1. hexagonal Ba3ZrRu2O9 (barium zirconium ruthenium oxide) in P63/mmc: r2SCAN energy of formation -2.57 eV per atom
2. Hg4TeS3 in Pmn21: r2SCANh calculated least direct gap 0.23 eV, density 7.63 g/cm³, energy above competing phases 36 meV/atom
3. Ni7PdGe8 in P-1, (11-2) surface, no spin: r2SCAN surface energy 1.33 J/m²
4. orthorhombic MgCdSe2 (magnesium cadmium selenide) in Pna21, temperature: 900, bands: hse06, carriers: electrons, doping: 19: AMSET without the carriers' screening of phonons (r2SCAN's bands fitted to HSE06's, with spin-orbit coupling) mobility of electrons at 900 K by AMSET 43 cm²/(V s), mobility of electrons at 900 K by AMSET along the second-best axis 42 cm²/(V s), share of polar phonons in the pure crystal's scattering of electrons at 900 K 96 %, rate at which polar phonons scatter electrons in the pure crystal at 900 K 192.5 per ps, mobility with 10¹⁹ electrons per cm³ at 900 K by AMSET 37 cm²/(V s), conductivity with 10¹⁹ electrons per cm³ at 900 K by AMSET 59 S/cm
5. rhombohedral CsPt2S3 (cesium platinum sulfide) in R-3m: HSE06 calculated band gap 2.20 eV
6. orthorhombic Sb4Sc5Te in Immm: r2SCAN energy of formation -1.18 eV per atom
7. monoclinic HgMoO4 (mercury molybdenum oxide) in C2/c: an optimally tuned hybrid (PBE-based) tuned share of exact exchange at short range 20.1 %, spread of the Wannier function that it's tuned on 1.04 Å²
8. pyrochlore Ca2O7Ta2: HSE06 calculated least direct gap 3.79 eV, calculated band gap with spin-orbit coupling 3.75 eV